## O6Sr2TiZr (Fm-3m, no. 225)
GGA-PBEsol results
remark: doubtful: it includes the strain energy of another functional's geometry
mixing enthalpy with respect to Pm-3m SrTiO3 and Pm-3m SrZrO3: 0.732 meV atom⁻¹

## O12Sr4Ti3Zr (Im-3m, no. 229)
LDA results
remark: doubtful: it includes the strain energy of another functional's geometry
mixing enthalpy with respect to Pm-3m SrTiO3 and Pm-3m SrZrO3: 12.92 meV atom⁻¹